Formula  Space group  Method  Result
AuIr(SO$_4$)$_2$  C2/m  DFT-r2SCAN  magnitude of e²qQ/h at the Ir site 128 MHz; Ir NQR frequency ν$_{NQR}$ (highest line) 64.0 MHz
RbHgAsSe$_3$  P2$_1$/m  r2SCAN+rVV10  magnitude of e²qQ/h at the Hg site 148 MHz; Hg NQR frequency ν$_{NQR}$ (highest line) 81.6 MHz
intermetallic ZrAuZn$_3$  P2$_1$/m  DFT-r2SCAN  magnitude of e²qQ/h at the Au site 96.8 MHz; Au NQR frequency ν$_{NQR}$ (highest line) 48.6 MHz
MgIrGa5  P4/mmm  DFT-r2SCAN  magnitude of e²qQ/h at the Ir site 204 MHz; Ir NQR frequency ν$_{NQR}$ (highest line) 102 MHz
Ba12Pd6Sb  Im-3  DFT-r2SCAN  magnitude of e²qQ/h at the Pd site 122 MHz; Pd NQR frequency ν$_{NQR}$ (highest line) 35.1 MHz; zz component of the Sb electric-field-gradient tensor in its principal axis system 0.48 ×10²¹ V/m²; asymmetry parameter of the electric field gradient at Sb 0.00; magnitude of e²qQ/h at the Sb site 6.28 MHz; Sb NQR frequency ν$_{NQR}$ (highest line) 1.88 MHz
Sr$_2$AuO$_3$ (strontium gold oxide)  Immm  DFT-r2SCAN  magnitude of e²qQ/h at the Au site 521 MHz; Au NQR frequency ν$_{NQR}$ (highest line) 263 MHz
C$_{10}$H$_{10}$AuClN$_2$S$_2$  C2/c  r2SCAN+rVV10  magnitude of e²qQ/h at the Au site 834 MHz; Au NQR frequency ν$_{NQR}$ (highest line) 428 MHz
MgHgSeS  R3m  r2SCAN+rVV10  magnitude of e²qQ/h at the Hg site 29.1 MHz; Hg NQR frequency ν$_{NQR}$ (highest line) 14.5 MHz
RbAuPSeS$_2$  C2/m  r2SCAN+rVV10  magnitude of e²qQ/h at the Au site 685 MHz; Au NQR frequency ν$_{NQR}$ (highest line) 343 MHz
SrAuScSe$_3$ (strontium gold scandium selenide)  C2/m  DFT-r2SCAN  magnitude of e²qQ/h at the Au site 148 MHz; Au NQR frequency ν$_{NQR}$ (highest line) 75.0 MHz
La2Ni4AuSi3  P-4m2  DFT-r2SCAN  magnitude of e²qQ/h at the Au site 236 MHz; Au NQR frequency ν$_{NQR}$ (highest line) 118 MHz
intermetallic MnNi$_{14}$Ir  Amm2  DFT-r2SCAN  magnitude of e²qQ/h at the Ir site 30.7 MHz; Ir NQR frequency ν$_{NQR}$ (highest line) 15.6 MHz
intermetallic TiAuZnAl  Pmmm  DFT-r2SCAN  magnitude of e²qQ/h at the Au site 191 MHz; Au NQR frequency ν$_{NQR}$ (highest line) 101 MHz
CsOs(PO$_4$)$_2$  P-3  DFT-r2SCAN  magnitude of e²qQ/h at the Os site 61.3 MHz; Os NQR frequency ν$_{NQR}$ (highest line) 31.6 MHz
Sc$_2$MgAu$_2$Zn$_2$Al  P-4m2  DFT-r2SCAN  magnitude of e²qQ/h at the Au site 28.7 MHz; Au NQR frequency ν$_{NQR}$ (highest line) 14.7 MHz; asymmetry parameter of the electric field gradient at Zn 0.06
SrIrAs  I41md  DFT-r2SCAN  magnitude of e²qQ/h at the Ir site 379 MHz; Ir NQR frequency ν$_{NQR}$ (highest line) 214 MHz
Hf$_2$AuSi$_2$ (hafnium gold silicide)  P4/mbm  DFT-r2SCAN  magnitude of e²qQ/h at the Au site 81.9 MHz; Au NQR frequency ν$_{NQR}$ (highest line) 41.0 MHz; asymmetry parameter of the electric field gradient at Si 0.19
intermetallic CrCo$_2$Ir  Ama2  DFT-r2SCAN  magnitude of e²qQ/h at the Ir site 205 MHz; Ir NQR frequency ν$_{NQR}$ (highest line) 111 MHz
intermetallic MgIr  C2/m  DFT-r2SCAN  magnitude of e²qQ/h at the Ir site 218 MHz; Ir NQR frequency ν$_{NQR}$ (highest line) 122 MHz
BaIrZn$_2$Ge (barium iridium zinc germanide)  P4/mmm  DFT-r2SCAN  magnitude of e²qQ/h at the Ir site 96.7 MHz; Ir NQR frequency ν$_{NQR}$ (highest line) 48.3 MHz
Ca2Co2RhIr2B4  Fmmm  DFT-r2SCAN  magnitude of e²qQ/h at the Ir site 762 MHz; Ir NQR frequency ν$_{NQR}$ (highest line) 390 MHz
CaIrB  Cmce  DFT-r2SCAN  magnitude of e²qQ/h at the Ir site 1145 MHz; Ir NQR frequency ν$_{NQR}$ (highest line) 578 MHz
Cs$_2$HgCdBr$_6$ (cesium mercury cadmium bromide)  P2$_1$/c  r2SCAN+rVV10  magnitude of e²qQ/h at the Hg site 119 MHz; Hg NQR frequency ν$_{NQR}$ (highest line) 62.9 MHz
Ba6PdAu  R-3  DFT-r2SCAN  magnitude of e²qQ/h at the Pd site 9.89 MHz; Pd NQR frequency ν$_{NQR}$ (highest line) 2.97 MHz; zz component of the Au electric-field-gradient tensor in its principal axis system 2.30 ×10²¹ V/m²; asymmetry parameter of the electric field gradient at Au 0.00; magnitude of e²qQ/h at the Au site 30.5 MHz; Au NQR frequency ν$_{NQR}$ (highest line) 15.2 MHz